r2SCAN on r2SCAN+rVV10 geometries gives the reaction Si-O + H2 → Si-H + H-O of one molecule with one Si-O bond in a-SiO_x with x = 1.75 (simulation cell: Si₄₀O₇₀) (at one 1.65 Å bond picked for a low transition state, with the attacked Si bonded to 2 O and 2 Si, and the leaving O to 2 Si at an angle of 146° to the bond) (remark: barely checked against measurements; the glass is a bond-switching model; probably about 0.2 eV too low, to judge by coupled cluster on molecules) a transition-state energy (relative to the free gas and the empty glass) of 1.91 eV and an activation barrier (from the molecule's lowest state beside the bond) of 1.92 eV.
PBEsol ΔSCF on r2SCAN+rVV10 geometries gives a surface Si atom (bonded to Cl and Ge, and to F and Cl of the adsorbate; 0.1 Å above the adsorbate-free surface's top heavy atom) beside reacted ClF3 (split into Cl (on Si) and 3 × F (on Si)) on Si0.5Ge0.5(100)-(2×1), with one Cl on each dimer atom (coverage 0.82 per nm²) (remark: one random arrangement of the alloy; other products may be lower) a core-level Si 2p3/2 binding energy (from the vacuum level of the adsorbate-free surface, calibrated to one measured line) of 107.93 eV and a core-level Si 2p3/2 binding-energy shift (relative to the substrate's own line) of 2.57 eV.
PBEsol on rescaled r2SCAN geometries predicts that a carbon interstitial defect (Cᵢ) in Al₃Ni₂ (P-3m1, trigonal) (another low site, C next to 5 Al, host Ni displaced off the lattice sites, 0.71 Å from the nearest ideal Ni site) (remark: not checked against measurements) has a relative energy (above r2SCAN's most stable site, which has C next to 1 Ni and 4 Al; without zero-point energy) of 0.04 eV.
optB88-vdW//rev-vdW-DF2 predicts that Si₂H₆* → SiH₃SiH₂* + H* on Ru(0001) precovered with 11.8 F/nm² (1.02 nm² cell) (remark: the same calculation in rev-vdW-DF2 missed its lab check on clean surfaces' barriers; it may split as it lands; the barrier may be too high, as the path starts above the reactants' lowest state; an earlier saddle may be higher) has an activation barrier from the adsorbed reactant of 0.78 eV.
r2SCAN on HSE06 geometries predicts that a gallium-on-arsenic antisite next to arsenic-site nitrogen (Ga(As)–N(As)) in gallium arsenide (GaAs) (charge +1, spin 1/2, about C1 symmetry, nucleus: Ga with 3 As at 2.43 to 2.45 Å and 1 Ga at 2.56 Å, 2.56 Å from the atom with the most spin) (remark: the isotropic part lacks core polarization; in a test radical the isotropic part was over 25% off the all-electron value) has an isotropic ⁶⁹Ga hyperfine coupling a of 184 MHz and an axial ⁶⁹Ga hyperfine coupling b (A∥ = a + 2b) of 61.8 MHz.
RPBE predicts that substitutional Hg at the Σ9 (221)[1-10] symmetric tilt grain boundary of fcc Al (one Hg atom per 0.48 nm² of boundary, pulled along its normal at 0 K with the lateral lattice held, 80-site bicrystal 5.6 Å across at its narrowest with boundaries 14 Å apart) (remark: not checked against measurements; the clean boundary rearranged before its highest stress) has a change in the ideal tensile strength from the clean boundary's of -21.1 %.
RPBE//r2SCAN+rVV10 predicts that the reaction Si2H6(g) → SiH3* + SiH3* (dissociative adsorption; SiH3 goes to the N atom and SiH3 to the Al atom) at two bonded surface atoms (bare Al and bare N) on AlN(11-20) (clean surface) (1.07 nm² cell) (remark: not checked against measurements) has an adsorption energy before reaction (negative if bound) of -0.56 eV and a reaction energy (from the separated reactants to the product) of -1.00 eV.
r2SCAN with a full core hole predicts that an O atom (neighbours Zn at 1.96 Å (which has 5 O), In at 2.09 Å (5 O), In at 2.14 Å (5 O), In at 2.40 Å (6 O)) in amorphous In-Ga-Zn-O (In:Ga:Zn = 5:1:6) (defect-free, quenched sample 7, rearranged to a lower form, 1 eV broadening, energy scale calibrated to ZnO's measured peak) (remark: such values missed their lab check; a learned potential made the glass) has a peak energy of the O K-edge absorption (5th of 5 peaks) of 546.9 eV.
ωB97X-D3(BJ) gives SiHCl₃ + SiF₄ → SiHCl₂F + SiClF₃ (gas-phase ligand exchange) a Si-Cl distance (reacting bond in the first reactant) of 2.03 Å, a Si-Cl Mayer bond order (reacting bond in the first reactant) of 1.22, a Hirshfeld charge on the Si in the first reactant of 0.35 e, a Si-F distance (reacting bond in the second reactant) of 1.57 Å, a Si-F Mayer bond order (reacting bond in the second reactant) of 1.20 and a Hirshfeld charge on the Si in the second reactant of 0.69 e.
HSE06 gives substitutional Al on the Ga site near the interface of Al₀.₂₅Ga₀.₇₅N grown pseudomorphically on GaN(0001) (3.6 Å into the GaN from interface 1, the Ga face, (0001), of GaN against Al0.25Ga0.75N, at a site bonded to 4 N) (remark: one site in one model; shallow levels aren't counted) a stable charge across the gap of GaN of 0.00 e.
r2SCAN predicts that a Zn atom (bonded to 4 O; 3.43 Å from the defect) at interstitial H (charge +1; as a hydroxyl; nearest metals Ga at 2.4 Å, In at 2.5 Å, Zn at 2.6 Å, Zn at 2.7 Å and In at 3.2 Å) in amorphous In-Ga-Zn-O (In:Ga:Zn = 2:1:3) (remark: such values missed their lab check; a learned potential made the glass; includes a lasting rearrangement of the glass) has a quadrupole coupling C_Q of ⁶⁷Zn of 24.4 MHz and a field-gradient asymmetry η of 0.50.
r2SCAN+rVV10 gives the reaction La* + 3 Cl* + 3 HBr(g) → La vacancy + LaBr3(g) + 3 HCl(g) at a top La atom (originally bonded to 8 Cl) on (10-10) LaCl₃ (1.96 nm² cell) (remark: this method missed its lab check on which materials etch) an overall reaction energy per atom removed of 4.75 eV.
HSE06 gives O vacancy with added H near the amorphous Al₂O₃/amorphous SiO₂ interface (1.2 Å into the amorphous Al2O3 from interface 2) (remark: one site in one model; a lower structure may be missing; not checked against measurements) a passivation reaction energy (negative if exothermic) exchanging atoms with H2 molecules (Fermi level at mid-gap of amorphous Al2O3) of -0.29 eV.
LAK on r2SCAN geometries gives an O atom (neighbours In at 2.13 Å (which has 6 O), In at 2.17 Å (6 O), In at 2.21 Å (5 O), In at 2.31 Å (6 O); 2.37 Å from the defect) at an O vacancy holding one H (charge +1; as H on metal; the missing O was bonded to 4 In; nearest metals In at 2.0 Å, In at 2.4 Å, In at 2.5 Å, In at 2.6 Å and In at 3.4 Å) in glassy In₂O₃ (remark: such values missed their lab check; a learned potential made the glass) a quadrupole coupling C_Q of ¹⁷O of 0.98 MHz and a field-gradient asymmetry η of 0.28.
r2SCAN ΔSCF on r2SCAN+rVV10 geometries gives a surface W atom (bonded to O, H and 10 W; 1.2 Å below the adsorbate-free surface's top heavy atom) beside the adsorbed product of the step MeOH → OMe* + H* (MeOH dissociates at a bond to H) on W(110) with one threefold-site O atom per two top-layer W atoms (2×1 periodicity) (coverage 0.88 per nm²) (remark: its lab check passed, but had no case like this; the product may have lower forms) a core-level W 4f7/2 binding energy (from the Fermi level, calibrated to one measured line) of 31.59 eV, a core-level W 4f7/2 binding-energy shift (relative to the substrate's own line) of 0.20 eV, an initial-state part of the W 4f7/2 shift (relative to the substrate's own line) of 0.33 eV and a final-state (screening) part of the W 4f7/2 shift (relative to the substrate's own line) of -0.13 eV.
optB88-vdW//rev-vdW-DF2 predicts that the reaction Al(C2H5)2(hfac)* → Al(C2H5)(hfac)* + C2H5* on Al/Cu-terminated θ-CuAl2(101) (hfac: hexafluoroacetylacetonate) (remark: the same calculation in rev-vdW-DF2 missed its lab check; an earlier saddle may be higher; further bonds break past the saddle) has an activation barrier from the adsorbed reactant of 0.42 eV and an energy of the transition state relative to the gas-phase reactant of -1.64 eV.
HSE06 predicts that an N vacancy near the interface of Si₃N₄ on the polar faces of GaN (1.2 Å into the amorphous Si3N4 from interface 1, the Ga face, (0001), of GaN against Si3N4) (remark: one site in one model; shallow levels aren't counted) has a stable charge with the Fermi level at the VBM of GaN of 3 e and a stable charge with the Fermi level at the CBM of GaN of -1 e.
r2SCAN predicts that an O atom (bonded to 2 In and 2 Ga at 1.98 to 2.19 Å) in amorphous indium gallium oxide with an atomic In:Ga ratio of 2:1 (defect-free, quenched sample 4) (remark: such values missed their lab check; a learned potential made the glass) has a quadrupole coupling C_Q of ¹⁷O of 1.71 MHz and a field-gradient asymmetry η of 0.59.
harmonic transition-state theory on optB88-vdW//rev-vdW-DF2 predicts that the reaction Ti(N(CH3)2)Cl2* → TiCl2* + N(CH3)2* on Si-terminated C49-TiSi2(021) (axes a < c < b) (remark: the same calculation in rev-vdW-DF2 missed its lab check on barriers) has a log10 of the forward rate constant in s⁻¹ (200 °C) of 10.1, a log10 of the forward rate constant in s⁻¹ (300 °C) of 10.5, a log10 of the forward rate constant in s⁻¹ (400 °C) of 10.8 and a log10 of the backward rate constant in s⁻¹ (300 °C, per site at unit coverages) of 8.2.
LAK on r2SCAN geometries predicts that an In atom (bonded to 5 O; 2.06 Å from the defect) at an O vacancy (charge +2; the missing O was bonded to 1 In, 1 Ga and 1 Zn; nearest metals In at 2.1 Å, Ga at 2.1 Å, Zn at 2.4 Å, In at 3.2 Å and Ga at 3.3 Å) in amorphous In-Ga-Zn-O (In:Ga:Zn = 3:1:1) (remark: such values missed their lab check, which had only other elements; a learned potential made the glass) has a quadrupole coupling C_Q of ¹¹⁵In of 133 MHz.
HSE06 gives F on O's site next to La on Hf's site in monoclinic HfO2 (P21/c) (in its lowest form at each charge) (remark: not checked against measurements) a change in formation energy at a hydrostatic volume change of -1.5% (charge -2, Fermi level at the valence band top) of 301 meV, a change in formation energy at a hydrostatic volume change of +1.5% (charge -2, Fermi level at the valence band top) of -259 meV, a change in formation energy at -2% biaxial strain in the (001) plane (charge -2, Fermi level at the valence band top) of 465 meV, a change in formation energy at -1% strain under uniaxial stress along [100] (charge -2, Fermi level at the valence band top) of 97 meV and a change in formation energy at +1% strain under uniaxial stress along [100] (charge -2, Fermi level at the valence band top) of -98 meV.
HISS gives an O vacancy near the interface of GeO2 on Ge(110) (5.2 Å into the amorphous GeO2 from interface 1, at a site bonded to 2 Ge) (remark: one site in one model; one charge is only metastable; a charge may be bound only by the small cell; the same calculation in HSE06 missed its lab check) a transition level above valence band of Ge (0/-2) of 1.10 eV.
RPBE//rev-vdW-DF2 predicts that F atom adsorbed on Ir(111) at a B precoverage of 23.3 nm⁻² (1.03 nm² cell) (remark: the same calculation in rev-vdW-DF2 missed its lab check on clean surfaces; the search may have missed a lower arrangement of the layer) has an adsorption energy (negative if bound) of -5.10 eV and a change in adsorption energy from the clean surface (positive if weaker) of -1.92 eV.
transition-state theory on PBEsol predicts that a lone rhodium adatom at an A step on Rh(111) whose edge has bismuth in every second site (remark: the same calculation in r2SCAN+rVV10 missed its lab check on barriers; the adatom is metastable, as it's lower once it enters or rearranges the surface; the added element's arrangement is assumed; the prefactor is assumed, and may be tenfold off; only a scale, as the barrier is under 3 kT) has a rate per path of hopping on the terrace (250 °C) of 2.1e+11 s⁻¹ and a rate per path of hopping on the terrace (400 °C) of 4e+11 s⁻¹.
HSE06 on r2SCAN geometries predicts that an O atom (bonded to 2 In and 1 Ga at 1.84 to 2.11 Å) in amorphous In-Ga-Zn-O (In:Ga:Zn = 3:2:1) (defect-free, quenched sample 5) (remark: such values missed their lab check; a learned potential made the glass) has a quadrupole coupling C_Q of ¹⁷O of 5.40 MHz.
r2SCAN+rVV10 predicts that the Br-capped Si(100)-(2×1) dimer surface, one Br per dimer atom, after F substitution of 5.1 Br per square nanometre (1.18 nm² cell) has a mean Bader charge before the modification (surface Si bonded to 1 F of the added atoms) of 0.64 e, a mean Bader charge after the modification (surface Si bonded to 1 F of the added atoms) of 0.90 e, a mean length of the intact back bonds to Si before the modification (surface Si bonded to 1 F of the added atoms) of 2.375 Å and a mean length of the intact back bonds to Si after the modification (surface Si bonded to 1 F of the added atoms) of 2.378 Å.
binary-encounter-Bethe (BEB) theory on G0W0 levels//ωB97X-D3(BJ) predicts that gaseous RhMe(CO)4 (name: tetracarbonyl(methyl)rhodium) (remark: not checked against measurements) has a total electron-impact ionization cross section at 70 eV of 20.9 Å², a total electron-impact ionization cross section at 100 eV of 21.1 Å², a total electron-impact ionization cross section at 200 eV of 17.7 Å², a total electron-impact ionization cross section at 500 eV of 10.9 Å² and a total electron-impact ionization cross section at 1000 eV of 6.72 Å².
HSE06 predicts that arsenic-site germanium (Ge(As)) in ordered Ga₀.₈₇₅Al₀.₁₂₅As (F-43m, cubic) (an ordered alloy, on the 16e site with 4 Ga neighbours at a mean 2.46 Å) (remark: spin-orbit coupling matters here, and is left out; may be too deep; not checked against measurements) has a transition level above valence band (0/-1) of 0.18 eV and a transition level below conduction band (0/-1) of 1.31 eV.
harmonic transition-state theory on optB88-vdW//rev-vdW-DF2 gives the reaction HCOOH* → HCO* + OH* on Mo(110) precovered with 2.3 (Cp) per nm² (1.75 nm² cell) (remark: the same calculation in rev-vdW-DF2 missed its lab check on clean surfaces' barriers) a log10 of the forward rate constant in s⁻¹ (200 °C) of 11.9, a log10 of the forward rate constant in s⁻¹ (300 °C) of 12.2, a log10 of the forward rate constant in s⁻¹ (400 °C) of 12.3 and a log10 of the backward rate constant in s⁻¹ (300 °C, per site at unit coverages) of -0.1.
DD-PBE0 on HSE06 geometries predicts that oxygen-site carbon next to aluminum-site germanium (C(O)–Ge(Al)) in α-alumina (R-3c, rhombohedral) (charge 0, spin 1/2, about C1 symmetry, nucleus: Ge with 1 C at 1.83 Å and 5 O at 1.88 to 2.09 Å, part of the defect, 1.83 Å from the atom with the most spin) (remark: the isotropic part lacks core polarization) has an isotropic ⁷³Ge hyperfine coupling a of 28.2 MHz and an axial ⁷³Ge hyperfine coupling b (A∥ = a + 2b) of -1.13 MHz.
HSE06 predicts that Ir on Ga's site in InGaZnO4 (P2/m) (Ga and Zn ordered in rows, charge 0, spin 1, about Cs symmetry, nucleus: O with 1 Ga at 1.86 Å, 1 Zn at 1.99 Å and 1 Ir at 2.02 Å, 2.02 Å from the atom with the most spin, mean of 2 alike) has a net p spin on the atom (in its PAW sphere) of 0.074 electrons.
optB88-vdW//rev-vdW-DF2 gives Ni(CH2CHCH2)2 adsorbed on Al/Ni-terminated NiAl(110) precovered with 10.7 H per nm² (0.94 nm² cell) (remark: the same calculation in rev-vdW-DF2 missed its lab check on clean surfaces; the layer rearranges into a higher form than its reference, and a lower one may exist) an adsorption energy (negative if bound) of -0.92 eV and a change in adsorption energy from the clean surface (positive if weaker) of 0.07 eV.